DFT results

formula & space group & functional & result \\
\hline
CsTlHg2Se4 & I222 & r²SCAN+rVV10 & distance to the convex hull 15 meV atom⁻¹; cohesive energy E$_{c}$ 2.46 eV per atom; ρ 6.55 g/cc; SOC-corrected formation energy -0.539 eV per atom \\
Tl2PuO4 & C2/m & r2SCAN & shortest Pu–O bond length 1.84 Å; shortest Tl–O bond length 2.88 Å \\